Task: estimate the HSE06 hybrid DFT result for Al on Hf's site next to N on O's site in monoclinic HfO2 (space group P21/c) (in its lowest form at each charge) (remark: not checked against measurements).
Answer: transition level above valence band (+3/+2) 1.53 eV, pressure coefficient of the transition level's height above the valence band (+3/+2) -19 meV/GPa and pressure coefficient of the transition level's depth below the conduction band (+3/+2) 20 meV/GPa